{"formula": "reaction SiH3CH3* → CH3* + SiH3* on Si-terminated CoSi2(111) precovered with 1.3 iPr-amd per nm²", "case": "1.49 nm² cell, iPr-amd: N,N'-diisopropylacetamidinate", "xc": "r2SCAN+rVV10//rev-vdW-DF2", "remark": "the same calculation in rev-vdW-DF2 missed its lab check on clean surfaces' barriers; the clean surface's cell may differ in width; it binds differently on the clean surface", "transition-state energy relative to that on the clean surface, both referenced to the gas phase [eV]": 0.06}
{"formula": "hydroxylated monoclinic ZrO2(001) with 7.5 bridging OH per nm²", "case": "etch step *Zr + *OH + HCl(g) + H2O(g) → *Zr-Cl + H2O(g) + H2O(g) (HCl turning OH into H2O, with H2O as the proton's relay), 1.07 nm² surface cell", "xc": "r2SCAN+rVV10", "slab HOMO energy vs. vacuum before the reaction step [eV]": -7.10, "position of the slab's lowest empty level prior to reaction, with the vacuum level set to zero [eV]": -2.71, "top of the slab's occupied states relative to vacuum at the end of the step, with any evolved gas removed [eV]": -7.00, "slab LUMO energy vs. vacuum after reaction, with any gas-phase product removed [eV]": -3.20}
{"formula": "dissociation of adsorbed Ni(CO)2 into adsorbed Ni(CO) and CO on the Al-terminated Ni2Al3(10-11) surface", "xc": "optB88-vdW//rev-vdW-DF2", "remark": "the same calculation in rev-vdW-DF2 missed its lab check", "barrier height from the adsorbed reactant to the transition state [eV]": 0.81}
{"formula": "elementary step N2H4* → NH2NH* + H* on EtCp-covered Rh(111) (1.9 EtCp nm⁻²)", "case": "surface cell area 1.57 nm²", "xc": "rev-vdW-DF2", "remark": "this method missed its lab check on clean surfaces' barriers", "barrier height from the adsorbed reactant to the transition state [eV]": 0.81, "Ea,rev (from separately adsorbed products) [eV]": 1.11}
{"formula": "reaction Cu(hfac)(vtms)* → Cu(CF3C(O)CC(CF3)O)(vtms)* + H* on Al-terminated θ-CuAl2(001) precovered with 5.5 C2H5 per nm²", "case": "1.83 nm² cell, hfac: hexafluoroacetylacetonate, vtms: vinyltrimethylsilane, SiC5H12", "xc": "harmonic transition-state theory on rev-vdW-DF2", "remark": "this method missed its lab check on clean surfaces' barriers; the surface itself rearranges; the layer rearranges into a higher form than its reference, and a lower one may exist; any barrier to entering the layer is left out; may be too fast, as any rise to the separated fragments isn't counted", "log10 γ (reaction probability per gas-phase collision with the surface, no blocking by the layer, 300 °C)": -26.9}
{"formula": "alpha-quartz GeO2", "sg": "P3121", "case": "N on O's site, net spin 1 μB at charge 0 and 0 μB at charge -1", "xc": "r2SCAN", "remark": "such barriers missed their lab check, and real ones can be far lower", "ΔEb for electron capture, q = 0 (classical, from potential energy curves along the configuration coordinate) [eV]": 0.06, "electron capture barrier from Marcus theory (initial charge state 0) [eV]": 0.06, "Marcus barrier for valence-band hole capture by the -1 charge state [eV]": 0.56}
{"formula": "first transition state in the aqueous cleavage of the Si-O bond of Si(OH)3-OAs(OH)2 (a cluster model of arsenic-doped oxide) by OH⁻ with N(CH3)4⁺", "case": "3 further explicit waters, etchant at 1 mol/L, its parts already together, associative path; at this point: Si-O forms and H transfer", "xc": "ωB97M-V/SMD//B3LYP-D4", "Wiberg bond index of the Si–O bond to the leaving group": 0.69, "IAO partial charge of the central Si [e]": 1.84, "IAO-derived partial atomic charge on the O being displaced [e]": -0.97, "WBI(Si–O, forming)": 0.43}
{"formula": "beta-Ga2O3", "case": "Nb_{Ga}, charge +1, spin 1/2, on the Ga site with 6 O at a mean 2.00 Å, about Cs symmetry, nucleus: Ga with 6 O at 1.92 to 2.08 Å, 3.12 Å from the atom with the most spin, mean of 2 alike", "xc": "DD-PBE0 on HSE06 geometries", "⁶⁹Ga quadrupole coupling constant [MHz]": 8.46, "spin-up minus spin-down electron count in the atom's Voronoi cell [electrons]": 0.012}
{"formula": "SnO2", "sg": "P42/mnm", "case": "cleavage on the (110) plane, rutile-type structure, cut between atomic planes 0.75 Å apart, with O outermost on both sides", "xc": "r2SCAN", "remark": "on a k-mesh that may miss the band edges", "computed bandgap at a rigid opening displacement of 1.4 Å [eV]": 0.62, "computed bandgap at a rigid opening displacement of 1.9 Å [eV]": 0.56, "computed bandgap at a rigid opening displacement of 2.6 Å [eV]": 0.59, "computed bandgap at a rigid opening displacement of 3.6 Å [eV]": 0.63}
{"formula": "the reaction Al(CH3)F2* → AlF2* + CH3* on Pt(111)", "xc": "rev-vdW-DF2", "remark": "this method missed its lab check; a bond is so stretched that an adsorbate may be little more than its pieces", "barrier height from the adsorbed reactant to the transition state [eV]": 0.06}
{"formula": "otherwise bare Si0.5Ge0.5(001)-2×1 surface, biaxially strained by −2.0% to match the in-plane lattice of Si", "case": "reaction Al(CH3)2* → AlCH3* + CH3* (decomposition of an adsorbed fragment; the group's CH3 moves to a surface Si atom that is three or more bonds from its site, and its Al atom bonds to a surface Si atom that is two bonds from its site) at the two atoms of one dimer (Si-Al(CH3)2 and Si-CH3), 2.36 nm² surface cell", "xc": "r2SCAN+rVV10", "remark": "not checked against measurements; a state with two lone dangling bonds may have a lower, spin-polarized form; one random arrangement of the alloy; the initial surface has a lower form; the surface rearranged as it relaxed", "reaction energy (ΔE_rxn) [eV]": -1.10}
{"formula": "ZnO:Ce (P6₃mc) with [Ce] = 8.8×10²⁰ cm⁻³ (2.08% of Zn sites)", "case": "periodic neutral doping, host r2SCAN lattice, single mirror plane at the site, without spin-orbit coupling", "xc": "LAK on r2SCAN geometries", "remark": "not checked against measurements; another form is close in energy, and other methods may prefer it; the relaxation didn't fully converge", "height of the Fermi level above the conduction band bottom for rigid-band doping of the pure crystal to the same free-electron density [eV]": 1.024, "rigid-band density of states at the Fermi level of the undoped host at the same electron concentration [per eV per cm³]": 1.7e+21}
{"formula": "α-Al2O3(0001) bearing 15.3 bridging OH per nm² (hydroxylated)", "case": "reaction O-H* + SiHMe3 → O-SiMe3* + H2 (first ligand exchange), 1.37 nm² supercell", "xc": "r2SCAN+rVV10", "remark": "not checked against measurements", "ΔE_ads of the pre-reaction complex (negative when bound) [eV]": -0.48, "overall reaction energy ΔE (isolated reactants → isolated products) [eV]": 0.46, "E(separated products) − E(separated reactants) at the best site found [eV]": -0.97, "E(adsorbed products before desorption) − E(separated reactants) [eV]": 0.38, "E_des of the gas-phase product [eV]": 0.07}
{"formula": "ZrC", "sg": "Fm-3m", "case": "dissolved Ta, rich limits set by the pure elements or spontaneous vacancies, ignoring other compounds", "xc": "optB86b-vdW on r2SCAN geometries", "remark": "the same calculation in r2SCAN missed its lab check; this route is in doubt", "activation energy for Zr-vacancy-mediated diffusion at equilibrium under Zr-rich conditions, referenced to the most stable site [eV]": 12.95, "equilibrium activation energy for diffusion by the Zr vacancy mechanism, relative to its most stable site (C-rich limit) [eV]": 11.76}
{"formula": "MgO", "sg": "Fm-3m", "case": "Al on Mg's site next to N on O's site, charge +1, spin 1/2, about C2v symmetry, nucleus: O with 6 Mg at 2.10 to 2.14 Å, 2.93 Å from the atom with the most spin, mean of 2 alike", "xc": "PBEsol on HSE06 geometries", "a_iso(¹⁷O) [MHz]": -7.51, "electron–nuclear dipolar coupling constant T for ¹⁷O (A∥ = A_iso + 2T) [MHz]": -10.3, "eQV_zz/h at the ¹⁷O nucleus [MHz]": -1.11, "spin-up minus spin-down electron count in the atom's Voronoi cell [electrons]": 0.064}
{"formula": "Sc/H co-substituted tetragonal ZrO2 of space group P42/nmc, with Sc on 6.25% of cation sites and H on 3.12% of anion sites", "case": "zero pressure, one Zr30Sc2O62H2 SQS", "xc": "r2SCAN+rVV10", "remark": "this method missed its lab check", "energy above the polar orthorhombic phase (Pca2_1) [meV per formula unit]": 23.3}
{"formula": "α-AlF3(01-12) with one added AlF3 unit", "case": "ligand transfer F* + AlCl(CH3)2 → CH3* + AlFCl(CH3), which hands CH3 to the added Al atom (originally bonded to 5 F; already with 1 CH3 in place of as many F), 1.92 nm² cell", "xc": "r2SCAN+rVV10", "remark": "the saddle covers only part of the step", "carbon-aluminum distance in the transition-state geometry, for the bond that forms [Å]": 2.87, "aluminum-fluorine distance in the transition-state geometry, for the bond that forms [Å]": 1.84, "interatomic Al-C distance in the activated complex (bond cleaved by the reaction) [Å]": 1.99, "r‡(F-Al), shorter of two cleaved bonds [Å]": 1.76, "F-Al interatomic distance at the saddle point, longer of two bonds the reaction breaks [Å]": 3.49, "lower-bound estimate of the imaginary harmonic frequency at the transition state [cm⁻¹]": 57}
{"formula": "Si vacancy with added 3 H near the interface of nitrided SiO2 on 4H-SiC(11-20)", "case": "2.2 Å into the 4H-SiC from interface 1", "xc": "r2SCAN", "remark": "one site in one model; the defect moves or rebonds away from this site; includes a wider rearrangement of the stack; not checked against measurements", "passivation energy (negative if exothermic) relative to molecular H2, for EF at the 4H-SiC mid-gap [eV]": -5.01}
{"formula": "H_i near the interfaces of the ZrO2/SiO2/Si(001) stack", "case": "depth 1.4 Å into a-ZrO2 from the second SiO2–ZrO2 interface (interface 3), q = +1: 1 O neighbours, q = -1: 2 Zr neighbours", "xc": "HSE06", "remark": "one site in one model; one charge is only metastable; the H stays a proton, with its electrons on the stack's own atoms; this method missed its lab check; includes rebonding", "vertical (Franck–Condon) transition level from charge state 0 to +1, above EV of Si [eV]": 0.43, "E_relax after vertical transition (0 → +1) [eV]": 0.93, "configuration coordinate displacement ΔQ for the +1/0 transition [amu^½ Å]": 3.7}
{"formula": "cubic ordered Ga0.875Al0.125As", "sg": "F-43m", "case": "P_{Al}, ordered phase of the alloy, optimal growth conditions for incorporation, chemical potentials of -0.24 eV (P) and -1.25 eV (Al) relative to their elemental references", "xc": "r2SCAN with HSE06 band edges", "remark": "not checked against measurements", "defect formation energy ΔHD,q (q = +2, EF = EV) [eV]": 0.69, "defect formation energy ΔHD,q (q = +1, EF = EV) [eV]": 1.30, "defect formation energy ΔHD,q (q = 0, EF = EV) [eV]": 2.31, "defect formation energy ΔHD,q (q = -1, EF = EV) [eV]": 3.83, "defect formation energy at mid-gap [eV]": 2.05}
{"formula": "α-cristobalite SiO2(101) with 4.9 single silanols per nm²", "case": "band of the O-H stretch of hydrogen-bonded OH bonded to Si (the 3rd highest in wavenumber of 3 such; one mode per cell) at the reacting site after the step O-H* + Si(nPr)(OMe)3 → O-Si(OMe)3* + C3H8, 1.6 nm² cell", "xc": "r2SCAN+rVV10", "remark": "the product may have lower forms", "mean internuclear distance r of the bonds taking part in the stretch [Å]": 0.984, "Cartesian IFC between the bonded atoms in the bond direction [eV/Å²]": 39.0, "H···O hydrogen bond distance [Å]": 1.69}
{"formula": "amorphous In-Zn oxide (In:Zn = 2:1)", "case": "O atom (bonded to 2 In and 2 Zn at 1.95 to 2.15 Å), defect-free, quenched sample 7", "xc": "r2SCAN with semicore states", "remark": "such values missed their lab check; a learned potential made the glass", "¹⁷O C_Q [MHz]": 1.72}
{"formula": "adatom-reconstructed clean Ge(111)-2×2", "case": "reaction Ge2H6(g) → Ge2H5* + H* (dissociative adsorption; Ge2H5 goes to the Ge adatom and H to the Ge rest atom) at an adatom and the nearest rest atom (bare Ge and bare Ge), 1.66 nm² surface cell", "xc": "r2SCAN+rVV10", "R(Ge-Ge) in the transition-state geometry, new bond [Å]": 2.84, "TS distance between the H and Ge atoms that become bonded [Å]": 1.81, "R(Ge-H) in the transition-state geometry, bond broken [Å]": 1.83, "lower-bound estimate of the transition structure's imaginary frequency [cm⁻¹]": 644}
{"formula": "diamond cubic Si", "sg": "Fd-3m", "case": "(Va_{Si}–Li_{i}) defect complex, ground-state configuration in each charge state", "xc": "r2SCAN", "remark": "the spin is unsure", "trace of the relaxation volume tensor for q = +1, EF at the VBM [Å3]": 5.8, "charge-state +1 relaxation volume, Fermi level pinned to the conduction band edge [Å3]": 3.0, "linear strain dependence of the formation energy under in-plane biaxial tension on (001), defect charge +1, Fermi level pinned at the valence band edge [meV/%]": -45, "strain derivative of the defect formation energy for uniaxial stress along [110] (tensile strain positive), charge state +1, EF at the VBM, minimum over defect orientations [meV/%]": -57, "max ∂E_form/∂ε for [110] uniaxial stress, tension positive, maximum taken over orientations, charge state q = +1, εF = VBM [meV/%]": 15}